1. Mn substituting for Ni at the (101) twin boundary in MnP-type NiSi, 1.98 solute atoms per nm²: LDA + Landauer transport (remark: the same calculation in r2SCAN missed its lab check on pure metals' clean boundaries; a lower structure may exist; the solute hardly binds there; the solute's site lies off the boundary plane; the functionals differ widely on the added resistance; what a magnetic solute adds depends strongly on the functional; may not be converged) AR_↑ 2.99 fΩ m², RA_↓ 4.67 fΩ m²